Calculated properties

## bare (111)-oriented rhodium surface, ordered monolayer of the carboxylic acid C7H5F9O2 (R-COOH → RCOO* + ½ H2, R = 1H,1H,2H,2H-perfluorohexyl), 3.22 molecules/nm², 2 per cell
rev-vdW-DF2 results
remark: this kind of calculation missed its lab check; such changes were mostly too negative
work-function modification Δϕ due to the coating: 0.53 eV

## clean wurtzite ZnO(10-10) slab, ordered monolayer of the carboxylic acid C11H5F17O2 (R-COOH → RCOO* + H*, R = 1H,1H,2H,2H-perfluorodecyl, H* on a surface anion), 2.98 molecules/nm², 1 per cell
BEEF-vdW on rev-vdW-DF2 geometries results
remark: this kind of calculation missed its lab check; such changes were mostly too negative
change in work function after coating, taken as the vacuum-level step with band bending neglected: 0.53 eV